cubic FeRuNi₂ (Fm-3m)
functional: MACE-MPA-0 (machine-learned potential)
remark: not the ground state
C11: 145.6 GPa
C12: 221.9 GPa
C44: 111.7 GPa

tetragonal Cu₂PbGeS₄ (I-4)
functional: PET-MAD-S 1.6 (machine-learned potential)
remark: doubtful: the cell is unstable against strain in DFT
C11: 74.05 GPa
C12: 52.25 GPa
C13: 55.73 GPa
C33: 76.83 GPa
C44: -29.10 GPa

ZrNbF6 (Fm-3m)
functional: SevenNet-0 (machine-learned potential)
C11: 235.5 GPa
C12: 31.46 GPa
C44: -23.67 GPa

ScInTe3 (P3m1)
functional: PET-OMAD-S+D3(BJ) (machine-learned potential)
C11: 19.04 GPa
C12: 49.84 GPa
C13: 23.41 GPa
C33: 60.08 GPa
C44: -44.03 GPa

cubic LiScAuSn (F-43m)
functional: PET-OMat-S (machine-learned potential)
C11: 69.28 GPa
C12: 77.67 GPa
C44: 40.32 GPa

IrPt (Pm-3m)
functional: MACE-MPA-0 (machine-learned potential)
remark: doubtful: the cell is unstable against strain in DFT
C11: 125.0 GPa
C12: 363.6 GPa
C44: 140.8 GPa

cubic KCu₃VS₄ (P-43m)
functional: MACE-MPA-0 (machine-learned potential)
C11: 69.71 GPa
C12: 34.48 GPa
C44: -6.16 GPa

tetragonal LaB₂ (I4/mmm)
functional: PBE+D3(BJ)
remark: doubtful: the cell is unstable against strain in DFT
C11: 130.4 GPa
C12: 50.65 GPa
C13: 11.59 GPa
C33: 182.4 GPa
C44: -27.31 GPa

rhombohedral Li₂HfWSe₆ (R3)
functional: PET-MAD-S 1.6 (machine-learned potential)
C11: 65.72 GPa
C12: 25.47 GPa
C13: 31.23 GPa
C33: 84.71 GPa
C44: -5.40 GPa

Ni (Im-3m)
functional: GGA-PBE
remark: doubtful: the cell is unstable against strain in DFT
C11: 142.9 GPa
C12: 219.1 GPa
C44: 156.5 GPa

rhombohedral SrAg₄Bi₂ (R-3m)
functional: SevenNet-l3i5 (machine-learned potential)
C11: 49.50 GPa
C12: 44.62 GPa
C13: 18.67 GPa
C33: 40.89 GPa
C44: -15.72 GPa

rhombohedral LaBi₂FeO₆ (R3)
functional: PET-OMat-S (machine-learned potential)
C11: 137.2 GPa
C12: 114.7 GPa
C13: 50.44 GPa
C33: 99.20 GPa
C44: 23.97 GPa

rhombohedral SbBN₂ (R3m)
functional: PET-OMat-S (machine-learned potential)
C11: 340.3 GPa
C12: 153.9 GPa
C13: 16.61 GPa
C33: 161.6 GPa
C44: -13.68 GPa

cubic Hf (Im-3m)
functional: GGA-PBEsol
remark: doubtful: the cell is unstable against strain in DFT
C11: 79.56 GPa
C12: 119.2 GPa
C44: 51.85 GPa

face-centered cubic W
functional: GGA-PBE
remark: doubtful: the cell is unstable against strain in DFT
C11: 60.60 GPa
C12: 396.8 GPa
C44: -145.4 GPa

hexagonal NiCuAl₆ (P-6m2)
functional: PET-OMat-S (machine-learned potential)
C11: 111.1 GPa
C12: 136.4 GPa
C13: 52.14 GPa
C33: 159.3 GPa
C44: 16.91 GPa

rhombohedral Cu₂ClI (R-3m)
functional: MACE-MPA-0 (machine-learned potential)
C11: 61.39 GPa
C12: 41.75 GPa
C13: 32.46 GPa
C33: 67.55 GPa
C44: -0.67 GPa

hexagonal KMg₇ (P-6m2)
functional: PET-OMat-S (machine-learned potential)
C11: 19.99 GPa
C12: 30.59 GPa
C13: 13.69 GPa
C33: 47.93 GPa
C44: 10.10 GPa

RbAgSe (F-43m)
functional: r²SCAN
remark: doubtful: the cell is unstable against strain in DFT
C11: 43.19 GPa
C12: 18.99 GPa
C44: -410.1 GPa

LiPt4PBi2 (P4/mmm)
functional: MACE-MPA-0 (machine-learned potential)
C11: 88.47 GPa
C12: 48.84 GPa
C13: 24.02 GPa
C33: 73.01 GPa
C44: -5.97 GPa

BaInAs (P63/mmc)
functional: PET-OMAD-S (machine-learned potential)
C11: 47.59 GPa
C12: 53.30 GPa
C13: 21.16 GPa
C33: 56.36 GPa
C44: 19.07 GPa

YSbTeSe (R3m)
functional: SevenNet-l3i5 (machine-learned potential)
C11: 30.00 GPa
C12: 99.63 GPa
C13: 36.89 GPa
C33: 39.01 GPa
C44: -138.3 GPa

B2 CoFe
functional: CHGNet 0.3.0 (machine-learned potential)
C11: 135.3 GPa
C12: 161.4 GPa
C44: 110.0 GPa

GeO (P4/nmm)
functional: r2SCAN+rVV10
remark: doubtful: the cell is unstable against strain in DFT
C11: 136.9 GPa
C12: 149.3 GPa
C13: 13.94 GPa
C33: 67.41 GPa
C44: 37.02 GPa

CdZnO2 (P-4m2), on the lattice of MgZnO2
functional: MACE-MPA-0 (machine-learned potential)
C11: 255.7 GPa
C12: 205.5 GPa
C13: 226.1 GPa
C33: 209.0 GPa
C44: 0.77 GPa

NiPtSe2 (P-3m1)
functional: MACE-MPA-0 (machine-learned potential)
C11: 115.6 GPa
C12: 124.6 GPa
C13: 87.81 GPa
C33: 196.8 GPa
C44: -0.61 GPa

trigonal PdAu₃Ag (P3m1)
functional: PET-OMat-S (machine-learned potential)
C11: 118.8 GPa
C12: 116.8 GPa
C13: 68.73 GPa
C33: 179.6 GPa
C44: 2.74 GPa

hexagonal PbS (P6₃mc)
functional: DFT-LDA
C11: 62.74 GPa
C12: 67.62 GPa
C13: 15.23 GPa
C33: 126.0 GPa
C44: 15.13 GPa

tetragonal HfTiS₄ (P-4m2)
functional: MACE-MPA-0 (machine-learned potential)
C11: 119.2 GPa
C12: 118.4 GPa
C13: 57.00 GPa
C33: 112.3 GPa
C44: -171.5 GPa

tetragonal CaMgF₄ (P4/mmm)
functional: PET-MAD-S 1.6 (machine-learned potential)
remark: doubtful: the cell is unstable against strain in DFT
C11: 143.5 GPa
C12: 102.3 GPa
C13: 48.82 GPa
C33: 226.5 GPa
C44: -149.5 GPa

trigonal Cs₂SrSiO₄ (P-3m1)
functional: MACE-MPA-0 (machine-learned potential)
C11: 64.69 GPa
C12: 107.3 GPa
C13: 24.18 GPa
C33: 13.59 GPa
C44: 10.81 GPa

cubic In₂O (Pn-3m)
functional: GGA-PBEsol
remark: doubtful
C11: 75.47 GPa
C12: 47.90 GPa